Computed values

When the γ-lithium iron(III) oxide (0 0 1) surface (4.2-Å-thick slab) is calculated with PBE (remark: not the ground state), the E_surf is 0.52 J m-2.

When the lanthanum orthoantimonate (0 1 0) surface (No. 60) (19.4-Å-thick slab) is calculated with PBE (remark: doubtful: it includes the strain energy of another functional's geometry), the E_surf is 0.92 J m-2.

When the wurtzite aluminum phosphide (10-10) surface (No. 186) (13.5-Å-thick slab) is calculated with PET-OMat-S (machine-learned potential), the E_surf is 0.79 J m-2.

We ran Stillinger-Weber (force field) on the ordered ZnS0.2Se0.8 (11-20) surface (No. 160) (8.0-Å-thick slab) and found that its E_surf is 0.98 J m-2.

When the (11-20) surface of Cd5SeTe4 (R3m) (9.1 Å film) is calculated with PET-OMat-S+D3(BJ) (machine-learned potential), the E_surf is 0.35 J m-2.

Experimentally, MgO (Fm-3m) has a mean surface energy of 1 J/m² (298 K, in vacuum or inert gas). We ran LAK on the magnesium oxide (1 1 0) surface (No. 225) (18.0-Å-thick slab) (remark: doubtful: it includes the strain energy of another functional's geometry) and found that its E_surf is 2.43 J m-2.

When the AlB2P2As (11-20) surface (No. 156) (6.7-Å-thick slab) is calculated with SevenNet-l3i5 (machine-learned potential), the E_surf is 1.01 J m-2.

When the (110) surface of CsCl-type RuSi (Pm-3m) (12.3 Å film) is calculated with MACE-MPA-0 (machine-learned potential), the E_surf is 1.68 J m-2.

We ran PBE on the HfGeTe4 (1 1 0) surface (No. 36) (3.8-Å-thick slab) and found that its E_surf is 0.30 J m-2.

We ran PET-OMat-S (machine-learned potential) on the ordered Mg0.75Cd0.25 (0001) surface (No. 194) (5.1-Å-thick slab) and found that its E_surf is 0.54 J m-2.

When the Li2MnO2F (0 1 0) surface (No. 9) (4.4-Å-thick slab) is calculated with PBEsol, the E_surf is 1.25 J m-2.

We ran BLYP on the ZrTi2N3 (10-10) surface (No. 164) (10.6-Å-thick slab) (remark: doubtful: it includes the strain energy of another functional's geometry) and found that its E_surf is 2.21 J m-2.

When the (11-20) surface of Cd2ZnS2Se (P3m1) (8.3 Å film) is calculated with MACE-MPA-0 (machine-learned potential), the E_surf is 0.24 J m-2.

When the (11-20) surface of MgCdS2 (P3m1) (8.2 Å film) is calculated with PBE, the E_surf is 0.41 J m-2.

When the Pt3Au (1 1 1) surface (No. 221) (4.6-Å-thick slab) is calculated with MACE-MPA-0 (machine-learned potential), the E_surf is 1.27 J m-2.

We ran PBE on the SrPdCdGa2 (1 0 0) surface (No. 129) (8.8-Å-thick slab) (remark: doubtful: it includes the strain energy of another functional's geometry) and found that its E_surf is 0.79 J m-2.